{"formula": "tetragonal B1 Ga3 Sb4", "sg": "P-4m2", "xc": "LDA", "remark": "without LO-TO splitting", "top optical phonon [cm⁻¹]": 486}
{"formula": "hexagonal Co1 Mg2 Sn1", "sg": "P63/mmc", "xc": "MACE-MPA-0 (machine-learned potential)", "remark": "without LO-TO splitting", "top optical phonon [cm⁻¹]": 283}